Formula; Symmetry; System; Method; DOS near E_F (about ±0.4 eV) [states/eV per atom]; Spin polarization around the Fermi energy [%]; Total magnetization of the cell [μ_B]; Largest local magnetic moment (spin contribution) [μ_B]
ordered MoVS1.5Se2.5; Pm; Cr on the Mo site (next to 4 S and 2 Se), 1/4 substitution; rVV10; 0.545; -13.18; 1.372; 1.307